First-principles data

r2SCAN gives SrCaZnF₆ (P3̄1c) a first-neighbor distance r(Zn–F) of 2.04 Å, a first-neighbor distance r(Ca–F) of 2.24 Å and a first-neighbor distance r(Sr–F) of 2.44 Å.
HSE06 predicts that Cu₂NiO₄ (I4₁/a) has a calculated bandgap energy of 1.72 eV.
r2SCAN+rVV10 gives C₃H₁₂N₁₂O₃ (P1̄) an average Bader volume per C atom of 6.4 Å³, an average Bader volume per H atom of 3.7 Å³, an average Bader volume per O atom of 14.5 Å³ and an average Bader volume per N atom of 12.3 Å³.
r2SCAN+rVV10 predicts that RbY₂AgTe₄ (Cmcm) has a ΔE_hull of 19 meV per atom, a cohesive energy per atom of 4.20 eV atom⁻¹, a ρ_calc of 5.57 g/cm3 and a formation energy E_f calculated with spin–orbit coupling (SOC) of -1.351 eV atom⁻¹.
r2SCAN predicts that YMn₄B₄ (P2/c) has a DOS at the Fermi level of 0.33 per eV per atom.
r2SCAN+rVV10 gives La₈Sb₃Te₄S (R3̄m) a S NQCC (absolute value) of 0.771 MHz and a highest NQR transition frequency for S of 0.385 MHz.
r2SCAN predicts that TiP (P6₃/mmc) has a perceptual lightness L* of 73, a colour parameter a* of -4, a b* value of 2 and a C* (CIELAB color) of 5.
r2SCAN+U predicts that NaMnMoF₆ (P3̄1c) has a first-neighbor distance r(Mo–F) of 2.07 Å, a first-neighbor distance r(Mn–F) of 2.13 Å and a first-neighbor distance r(Na–F) of 2.33 Å.